Computed values

* Cu2Mn2AsSb [P21/m], -3% strain applied along the [100] axis: GGA-PBE N(E) within ~0.4 eV of EF 0.576 states/eV per atom, spin polarization near the Fermi level -34.07 %, largest local spin magnetic moment μ_spin 3.507 μB, strain energy per atom 4.449 meV/atom, axial stress under uniaxial loading (tensile positive) -3.077 GPa
* BN, sheet: PW91 computed direct gap Eg,dir 4.684 eV
* FeCoNi2 [Pmmm], -1% isotropic strain within the (001) plane: GGA-PBEsol magnetic moment per atom 1.38 μB per atom
* WCr3O8 [Pm], -1% isotropic strain within the (001) plane: MACE-MPA-0 (machine-learned potential) cell volume per atom 11.3 Å^3/atom
* Li2FeSe3 [C2/m]: GGA-PBEsol magnetic moment per atom 0.32 μB per atom
* ordered W0.5Mo0.5Te2, two-dimensional structure: PBE0@PBE electron affinity (EA) 3.01 eV
* CoAl3Cu2 [P4mm], at a pressure of 1.5 GPa: GGA-PBE N(E) within ~0.2 eV of EF 0.474 states/eV per atom
* Hf5Ga3 [P63/mcm], +1.2% isotropic strain within the (0001) plane: r²SCAN N(E) within ~0.4 eV of EF 0.649 states/eV per atom, strain energy per atom 5.213 meV/atom, ⟨σ∥⟩ (tension positive) 3.505 GPa